Computed values

With hybrid DFT (HSE06), we obtain for the copper niobium oxide CuNb$_2$O$_6$ (space group #12) a theoretical minimum direct band gap of 3.83 eV.

With hybrid DFT (HSE06), we obtain for KZnSb (space group P-6m2) a theoretical minimum direct band gap of 1.41 eV, a theoretical band gap with SOC of 1.02 eV and a theoretical smallest same-k valence-to-conduction gap with SOC of 1.20 eV.